Calculated properties

1. NaLiHgTe2 in C2/m, monoclinic: r2SCAN+rVV10 mean atomic volume 29.3 A^3/atom
2. Sr3CoNbO7 in Cm, monoclinic: HSE computed band gap 1.40 eV
3. NaLi3SiO4 in I41/a, tetragonal: r²SCAN E_form -2.51 eV/atom
4. Mg(XeF2)2(AsF6)2 in Pbam, orthorhombic: r2SCAN+rVV10 elastic stiffness C44 9.2 GPa, elastic stiffness C55 5.9 GPa, elastic stiffness C66 9.8 GPa
5. Zr2WIn in P4/mmm, tetragonal: r²SCAN worst-axis resistivity scaling figure of merit ρ_0 × λ 22.5 ×10⁻¹⁶ Ω m²
6. Gd2YNiPt2Sn3 in Amm2: r²SCAN absolute local spin moment on Gd including SOC 7.05 Bohr magnetons
7. Cs3Re4O4(PO4)3 in P-43m, cubic: r²SCAN E_form -2.03 eV/atom
8. KNa2Tl3F6 in C2/m, monoclinic: r²SCAN Bader volume averaged over K sites 19.0 Å^3, Bader volume averaged over Na sites 8.4 Å^3, Bader volume averaged over Tl sites 27.0 Å^3, Bader volume averaged over F sites 16.2 Å^3
9. Ce2ScB6C3 in P6/mmm: r²SCAN plasma energy 3.21 eV, root-mean-square Fermi velocity 3.23 ×10⁵ m/s, ρλ 16.6 ×10⁻¹⁶ Ω m², min. plasma freq. 3.20 eV, ħω_p (max) 3.22 eV, resistivity × MFP along the best axis 16.5 ×10⁻¹⁶ Ω m²
10. SrLa2Si6 in P6/mmm, hexagonal: r²SCAN D(E_F) 0.60 per eV per atom
11. Mg2Zn3Ge in R-3m, rhombohedral: r²SCAN Bader volume averaged over Mg sites 7.0 Å^3, Bader volume averaged over Zn sites 19.6 Å^3, Bader volume averaged over Ge sites 30.3 Å^3
12. CaRe3(OH)3S4·3H2O in P-3: r2SCAN+rVV10 bulk modulus B_0 43 GPa
13. ScZrSnC in P63mc: r²SCAN unscreened Drude plasma frequency ħω_p 3.66 eV, minimum Drude plasma frequency over polarization directions 1.11 eV, lowest volume plasmon energy E_p 15.34 eV, solar absorptance of an opaque sample 46 %, fraction of daylight transmitted by a 10-nm-thick film 27 %, width of the hyperbolic frequency range 0.08 eV
14. LuCd2 in P6/mmm: r²SCAN Im ε_inter at ħω = 3 eV 11, Im ε_inter at ħω = 5 eV 6.3
15. Mg3Pd13 in Amm2: r²SCAN average Mg Bader charge 1.61 e, average Pd Bader charge -0.37 e
16. In2Nb3S6 in R32, rhombohedral: r2SCAN+rVV10 nearest-neighbour Nb–S distance 2.48 Å, nearest-neighbour In–S distance 2.86 Å
17. Ti3NiIr2InAl2 in Amm2, orthorhombic: r²SCAN E_form -0.76 eV/atom
18. Cs3HSe2O8 in C2/c, monoclinic: HSE computed lowest direct bandgap 6.09 eV, computed band gap with SOC 6.09 eV
19. TiF3 in Cmmm, orthorhombic: r2SCAN+U shifted to the HSE06 gap real part of the refractive index for E ∥ a at 589 nm 1.53, refractive index n_b at 589 nm 1.53, refractive index n_c at 589 nm 1.50
20. BiTeCl in P63mc: r2SCAN+rVV10 bulk/shear modulus ratio 1.84, longitudinal wave velocity 2.55 km s⁻¹, shear sound velocity 1.43 km s⁻¹, mean sound speed 1.59 km s⁻¹, Debye temperature 148 K, minimum phonon thermal conductivity 0.29 W/mK
21. HfS2I2 in C2/m, monoclinic: r2SCAN+rVV10 m*_DOS,h 5.4 m_e, VB effective density of states at room temperature 3.2e+20 cm^-3, energy spacing of the two uppermost valence bands 0.07 eV
22. EuFe2As2 in I4/mmm, tetragonal: r²SCAN per-atom electron population of the occupied Eu(5d) states 1.6, per-atom electron population of the occupied Eu(4f) states 6.9, normalized first moment of the occupied Eu 4f projected density of states about E_F -0.34 eV, per-atom electron population of the occupied Fe(3d) states 6.7, normalized first moment of the occupied Fe 3d projected density of states about E_F -2.97 eV, per-atom electron population of the occupied As(4s) states 1.6
23. TiPdZn in P4/nmm, tetragonal: r²SCAN CIE 1976 lightness 84, CIELAB a* (+ red, − green) 0.00, CIE 1976 b* coordinate 4, C*_ab 4
24. Sc2HfB6 in P6/mmm: r²SCAN closest B–B contact distance 1.81 Å, nearest-neighbour Hf–B distance 2.52 Å, nearest-neighbour Sc–B distance 2.52 Å
25. K2(N3)I in P4/mbm, tetragonal: r²SCAN magnitude of C_Q(I) 39.6 MHz, maximum iodine nuclear quadrupole resonance (NQR) frequency 11.0 MHz
26. K4Y3PaS8 in R-3m, rhombohedral: r2SCAN+rVV10 absolute local spin moment on Pa including SOC 1.01 Bohr magnetons, total spin moment (SOC included) 1.60 μB per formula unit
27. Zr9Pt11 in I4/m, tetragonal: r²SCAN per-atom electron population of the occupied Zr(4d) states 2.9, normalized first moment of the occupied Zr 4d projected density of states about E_F -3.09 eV, per-atom electron population of the occupied Pt(5d) states 8.9, normalized first moment of the occupied Pt 5d projected density of states about E_F -3.92 eV
28. RbEu(SO4)2 in C2/c, monoclinic: HSE computed band gap 2.88 eV
29. LaNiCuZn in R3m, rhombohedral: r²SCAN C_abs/V of a small sphere in water (400–700 nm) 20 μm²/μm³, C_abs/V of a small sphere in water (700–1350 nm) 5.1 μm²/μm³
30. Y5Ag4In in P4/mmm, tetragonal: r²SCAN V_zz at the In nucleus -7.33 ×10²¹ V/m², EFG asymmetry (In) 0.00, magnitude of C_Q(In) 137 MHz, maximum indium nuclear quadrupole resonance (NQR) frequency 22.8 MHz
31. ZrNb3B4 in Pmm2, orthorhombic: r²SCAN E_form -0.82 eV/atom
32. Au4SiP8 in I41/a: r2SCAN shifted to the HSE06 gap computed E_onset − E_g 0.43 eV, photon energy at which the direct absorption coefficient reaches 10 μm⁻¹ 1.83 eV, direct absorption coefficient at 589 nm 37 per μm, photovoltaic efficiency limit of a 0.5 μm film from direct optical transitions 20.9 %